formula	case	theory	remark	core-level Si 2p binding-energy shift (relative to the mean line inside the Si without the defect) [eV]	initial-state part of the Si 2p shift (relative to the mean line inside the Si without the defect) [eV]	final-state (screening) part of the Si 2p shift (relative to the mean line inside the Si without the defect) [eV]
Si(110)–SiO2 interface	Si atom (bonded to 2 O at 1.61 to 1.62 Å and 2 Si at 2.30 to 2.33 Å; bonded to the added O; 1.1 Å into the Si from the interface) at interstitial O (charge 0; 0.7 Å into the Si from the interface) in a stack	PBEsol ΔSCF on HSE06 geometries	atoms' shifts narrowly missed their lab check; one small model of the interface; the frozen core made Si's shifts 12% too large in test molecules	1.03	0.30	0.73